## GeSi2Te5 [Pc]
r²SCAN+rVV10 results
volumetric mass density: 5.00 g/cm^3
signed distance to the hull of all other phases (positive above): 27 meV/atom
energy of cohesion: 3.33 eV/atom
D(E_F): 0.10 per eV per atom